Computed values

The V<sub>Si</sub>–B<sub>Si</sub> pair in diamond cubic Si (space group Fd-3m) (charge 0, spin 1/2, about Cs symmetry, nucleus: Si with 4 Si at 2.34 to 2.38 Å, 5.94 Å from the atom with the most spin, mean of 2 alike) was studied in PBEsol on HSE06 geometries, where its net spin on the atom (in its Voronoi cell) equals 0.026 electrons.